Computed values

GGA-PBEsol run on 24R-zinc sulphide, ε = +2% along [0001], all other strain components zero finished: mean distance to the nearest neighbour = 2.333 Å, shortest distance from S to its first shell of neighbours = 2.332 Å, longest distance from S to its first shell of neighbours = 2.350 Å
GGA-PBEsol run on orthorhombic HfMnGa2 (space group Cmmm), using the TiMnGa2 cell parameters finished: mean distance to the nearest neighbour = 2.585 Å, mean distance from the Hf site to its 12 nearest neighbours = 2.741 Å
GGA-PBEsol run on trigonal Ga3NPAs (space group P3m1), using the Al3NPAs cell parameters finished: mean distance to the nearest neighbour = 2.158 Å, mean distance from the Ga site to its first shell of neighbours = 2.226 Å
LDA run on trigonal CuCdO2 (space group P3m1), using the CuZnO2 cell parameters finished: mean distance to the nearest neighbour = 1.890 Å
GGA-PBE run on orthorhombic Pb2SnTiO6 (space group Pmm2), +6.75% shear, axes [100] and [001] finished: mean distance to the nearest neighbour = 2.028 Å, shortest distance from Ti to its first shell of neighbours = 1.740 Å, longest distance from Ti to its first shell of neighbours = 1.740 Å
GGA-PBEsol run on CdZnSe2 (space group P3m1), +1.5% shear strain between [1-100] and [0001] finished: mean distance to the nearest neighbour = 2.493 Å, shortest distance from Zn to its first shell of neighbours = 2.440 Å, longest distance from Zn to its first shell of neighbours = 2.496 Å
GGA-PBE run on CrB-type calcium monosilicide (space group Cmcm), ε = -3% along [010], all other strain components zero finished: mean distance to the nearest neighbour = 2.739 Å, shortest distance from Ca to its first shell of neighbours = 3.038 Å, longest distance from Ca to its first shell of neighbours = 3.902 Å
PBE+D3(BJ) run on W4Se7Te (space group P3m1), -4.5% biaxial strain in the (0001) plane, other dimensions held finished: mean distance to the nearest neighbour = 2.527 Å, shortest distance from Se to its first shell of neighbours = 2.506 Å, longest distance from Se to its first shell of neighbours = 2.514 Å
GGA-PBEsol run on orthorhombic ZrP2S6 (space group Fdd2), +2.4% equibiaxial strain in (100), other strain components zero finished: mean distance to the nearest neighbour = 2.088 Å, shortest distance from Zr to its first shell of neighbours = 2.552 Å, longest distance from Zr to its first shell of neighbours = 2.577 Å
GGA-PBE run on β-Ga2Se3 (space group Cc), -1.5% biaxial strain in the (100) plane, other dimensions held finished: mean distance to the nearest neighbour = 2.417 Å, shortest distance from Se to its first shell of neighbours = 2.373 Å, longest distance from Se to its first shell of neighbours = 2.503 Å
GGA-PBEsol run on tetragonal scandium niobate (space group P-4m2), using the YNbO4 cell parameters finished: mean distance to the nearest neighbour = 2.021 Å, mean distance from the Sc site to its 4 nearest neighbours = 2.066 Å
GGA-PBE run on SnSe, sheet, +2.25% biaxial strain in its plane finished: mean distance to the nearest neighbour = 2.716 Å, height between the outermost atoms = 2.742 Å, shortest distance from Sn to its first shell of neighbours = 2.716 Å, longest distance from Sn to its first shell of neighbours = 3.386 Å